GGA-PBEsol predicts that Zn substituting for Ge (site 2 of 2) in CaGe2 (P63mc) (1 in 16) has a length of lattice vector a of 4.021 Å, a lattice constant c of 9.929 Å, an average distance from the impurity site to the 3 nearest atoms of 2.414 Å and a volume change per atom of 0.181 %.
r²SCAN predicts that a neutral phosphorus antisite on the arsenic site (site 3 of 5) in monoclinic Ga7PAs5Sb (Cm) (42-atom cell, from the pure elements) has a formation enthalpy of 0.0 eV.